[DFT (LDA)] orthorhombic ReTiSe4 (Cmmm): E_f = -0.41 eV/atom
[RPA@r²SCAN] rhombohedral Sb2Se2S (R3m) (remark: doubtful: it includes the strain energy of another functional's geometry): E_f = -0.25 eV/atom
[PET-OMAD-S (machine-learned potential)] orthorhombic YMoN3 (Ama2): E_f = -1.01 eV/atom
[TPSS] tetragonal NiPdSi (P4/nmm) (remark: doubtful: it includes the strain energy of another functional's geometry): E_f = -0.68 eV/atom
[DFT (r2SCAN)] TaNb2Si3Ge3 (C2): E_f = -0.38 eV/atom
[DFT-PBEsol] TiSi2C3 (Cmc21): E_f = -0.17 eV/atom
[r²SCAN+SOC] Hf3Au3Zn3Al2Ga (P-1) (remark: doubtful: it includes the strain energy of another functional's geometry): E_f = -0.42 eV/atom
[DFT-PBEsol] Pt2CoAl4 (P4/mmm): E_f = -0.82 eV/atom
[hybrid DFT (HSE06)] La2OsRhSi4 (Amm2) (remark: doubtful: it includes the strain energy of another functional's geometry): E_f = -0.98 eV/atom
[DFT-PBEsol] KInC2O6 (R-3): E_f = -1.68 eV/atom
[AM05] YTiGe (P4/nmm) (remark: doubtful: it includes the strain energy of another functional's geometry): E_f = -0.74 eV/atom
[DFT-PBEsol] tetragonal Sr2NiSeO6 (I4/m) (remark: not the ground state): E_f = -1.75 eV/atom
[MACE-MPA-0 (machine-learned potential)] Ba3GaO (Pm-3m): E_f = -1.17 eV/atom
[DFT-PBEsol] hexagonal KBaMo6S6 (P-6): E_f = -0.94 eV/atom
[optB86b-vdW] TaSn4S6Se4 (P3m1) (remark: doubtful: it includes the strain energy of another functional's geometry): E_f = -0.54 eV/atom
[hybrid DFT (HSE06)] trigonal ScInSe2O8 (P-3m1) (remark: doubtful: it includes the strain energy of another functional's geometry): E_f = -1.35 eV/atom